According to GGA-PBEsol, monoclinic zirconium(IV) oxide in P2₁/c, #14 ((001) plane strained biaxially by +1.5%) has a longest center-to-vertex distance in the Zr coordination polyhedron of 2.279 Å and an εzz (z normal to the (001) plane) of -1.352 %.
According to GGA-PBEsol, ordered Hf₀.₂₅Zr₀.₇₅O₂ in P4̄2m, #111 ((001) plane strained biaxially by +2%) (remark: doubtful: the result may have an error that comes from the set-up or the analysis) has a longest center-to-vertex distance in the Zr coordination polyhedron of 2.347 Å.